DFT results

compound	system	functional	remark	result
the reaction BH2Cl* → BH2* + Cl* on Mo(321)	-	rev-vdW-DF2	this method missed its lab check	transition-state energy relative to the adsorbed reactant 0.05 eV; apparent activation barrier, referenced to the gas-phase reactant -2.62 eV
reaction Ru(PhEt)(chd)* → Ru(cyclo[C(CHCH3)CHCHCHCHCH])(chd)* + H* on Ru(0001) precovered with 0.6 PhEt per nm²	1.59 nm² cell, PhEt: ethylbenzene, chd: 1,3-cyclohexadiene	rev-vdW-DF2	this method missed its lab check on clean surfaces' barriers	transition-state energy relative to the adsorbed reactant 0.31 eV; ΔETS relative to the clean surface (gas-phase reference for both) 0.31 eV